First-principles data

compound, case, theory, remark, O 1s core-level shift relative to the same atom in the defect-free structure [eV]
non-crystalline ZrO2 layer over a non-crystalline Al2O3 underlayer, O atom (bonded to 3 Al at 1.77 to 1.84 Å; 2.6 Å from the defect's centre; 3.8 Å into the amorphous Al2O3 from the interface) at an O vacancy (charge +2; 5.2 Å into the amorphous Al2O3 from the interface) in a stack, HSE06 ΔSCF, atoms' shifts narrowly missed their lab check; one small model of the interface; includes a wider rearrangement of the stack, 0.57